According to r²SCAN, Cl on O's site in amorphous InGaZnO4 of low density (5.24 g/cm³) (at an O site originally bonded to Ga at 1.82 Å, Ga at 1.89 Å, Zn at 2.03 Å) (remark: a learned potential made the glass; not checked against measurements; one site in one model) has a Fermi level, counted upwards from the conduction band minimum, at which the ion takes two electrons and parts into a neutral O vacancy and a distant ion (charge +1) of 0.63 eV.